* MoWS2Se2 (space group Cm): r2SCAN+rVV10 excess enthalpy over a mechanical mixture of Cm MoSSe and Cm WSSe -2.364 meV/atom